We ran HSE06 with spin-orbit coupling on NaBiSe2 (No. 166) and found that its calculated bandgap energy is 1.07 eV.
When RbLi2Bi (No. 225) is calculated with r2SCAN, the calculated bandgap energy is 1.09 eV.
We ran HSEsol on Sc2BrCl2 (No. 12) and found that its calculated bandgap energy is 1.05 eV.
When Cs3NaAu4 (No. 217) is calculated with HSE06, the calculated bandgap energy is 1.89 eV.
We ran r2SCAN on Y3Ir8B6 (No. 69) and found that its calculated bandgap energy is 0.00 eV.
We ran an optimally tuned hybrid with spin-orbit coupling on NbS2I2 (No. 12) and found that its calculated bandgap energy is 2.24 eV.
When CaAl2Se4 (No. 97) is calculated with DD-RSH-CAM with spin-orbit coupling, the calculated bandgap energy is 4.27 eV.
We ran r²SCAN+U+rVV10 on Cs2NiPdCl6 (P4/mmm) and found that its calculated bandgap energy is 0.67 eV.
When K2BaPtSe5 (P21/m) (no spin) is calculated with r²SCAN+rVV10, the calculated bandgap energy is 1.23 eV.
We ran HSE06 on HBO2 (No. 4) and found that its calculated bandgap energy is 8.43 eV.
When SbI3 (R-3) is calculated with PBE, the calculated bandgap energy is 2.15 eV. Measurements on it find a band gap of 2.3 eV.
We ran HSEsol on Be2BPS6 (C2) and found that its calculated bandgap energy is 2.40 eV.